A (10-10) slab of Zr5BSb3 (P63/mcm, #193) was studied in BEEF-vdW, on RPBE's structures, where its adsorption energy of H by BEEF-vdW equals -0.76 eV, its adsorption energy of OH by BEEF-vdW equals -2.02 eV and its adsorption energy of H less that of OH by BEEF-vdW equals 1.26 eV.

A (0001) slab of In3Ag4Na2 (P-3m1, #164) was studied in BEEF-vdW, on RPBE's structures (remark: relaxed again into space group C2/m, with a volume 11% larger than its try's), where its adsorption energy of H by BEEF-vdW equals 0.26 eV, its adsorption energy of Cl by BEEF-vdW equals -1.92 eV and its adsorption energy of H less that of Cl by BEEF-vdW equals 2.18 eV.

Within BEEF-vdW, on RPBE's structures, the (001) surface of K2Ag4In3 (C2/m) (remark: relaxed again to a c axis 7% longer than its try's) is found to have an adsorption energy of H by BEEF-vdW of 0.03 eV, an adsorption energy of Cl by BEEF-vdW of -2.77 eV and an adsorption energy of H less that of Cl by BEEF-vdW of 2.80 eV.

Within BEEF-vdW, on RPBE's structures, a (001) slab of In3Pd12Ta (P4/mmm, #123) is found to have an adsorption energy of H by BEEF-vdW of -0.08 eV, an adsorption energy of O by BEEF-vdW of 1.12 eV and an adsorption energy of H less that of O by BEEF-vdW of -1.19 eV.

Within BEEF-vdW, on RPBE's structures, a (0001) slab of D019 Ir3Mo is found to have an adsorption energy of H by BEEF-vdW of -0.36 eV, an adsorption energy of OH by BEEF-vdW of -0.36 eV and an adsorption energy of H less that of OH by BEEF-vdW of 0.00 eV.

A (101) slab of PtScGe (Pnma, #62) was studied in BEEF-vdW, on RPBE's structures, where its adsorption energy of H by BEEF-vdW equals -0.17 eV, its adsorption energy of S by BEEF-vdW equals -1.92 eV and its adsorption energy of H less that of S by BEEF-vdW equals 1.75 eV.

Within BEEF-vdW, on RPBE's structures, a (001) slab of ZnBe2Zr2 (P4/mbm, #127) (slab: large) is found to have an adsorption energy of H by BEEF-vdW of -1.17 eV.

A (112) slab of SnCoMn2 (Imm2, #44) was studied in BEEF-vdW, on RPBE's structures (remark: relaxed again to an a axis 9% longer than its try's), where its adsorption energy of H by BEEF-vdW equals -0.60 eV, its adsorption energy of N by BEEF-vdW equals -0.78 eV and its adsorption energy of H less that of N by BEEF-vdW equals 0.18 eV.

Within BEEF-vdW, on RPBE's structures, a (001) slab of In6Ni3La (Pmmn, #59) is found to have an adsorption energy of H by BEEF-vdW of -0.35 eV, an adsorption energy of CO by BEEF-vdW of -1.15 eV and an adsorption energy of H less that of CO by BEEF-vdW of 0.80 eV.

A (10-10) slab of Ta3S4 (P63/m, #176) was studied in BEEF-vdW, on RPBE's structures, where its adsorption energy of H by BEEF-vdW equals -1.06 eV, its adsorption energy of CO by BEEF-vdW equals -2.26 eV and its adsorption energy of H less that of CO by BEEF-vdW equals 1.20 eV.

A (001) slab of stannite SnHgCu2Te4 was studied in BEEF-vdW, on RPBE's structures (remark: relaxed again to a volume 10% larger than its try's), where its adsorption energy of H by BEEF-vdW equals 1.15 eV.

Within BEEF-vdW, on RPBE's structures, a (100) slab of Ti2ScN (Cmmm, #65) is found to have an adsorption energy of H by BEEF-vdW of -1.05 eV.

The (10-10) surface of ScNi5 (P6/mmm) was studied in BEEF-vdW, on RPBE's structures, where its adsorption energy of H by BEEF-vdW equals -0.69 eV, its adsorption energy of S by BEEF-vdW equals -3.11 eV and its adsorption energy of H less that of S by BEEF-vdW equals 2.42 eV.

Within BEEF-vdW, on RPBE's structures, a (101) slab of Cu2GeTe3 (Imm2, #44) (remark: relaxed again to a volume 9% larger than its try's) is found to have an adsorption energy of H by BEEF-vdW of 0.17 eV.

Within BEEF-vdW, on RPBE's structures, a (110) slab of Ga3Co4Ge (P4/mmm, #123) is found to have an adsorption energy of H by BEEF-vdW of -0.15 eV, an adsorption energy of CO by BEEF-vdW of -1.69 eV and an adsorption energy of H less that of CO by BEEF-vdW of 1.54 eV.

A (001) slab of GaTa5B2 (I4/mcm, #140) was studied in BEEF-vdW, on RPBE's structures, where its adsorption energy of H by BEEF-vdW equals -1.07 eV.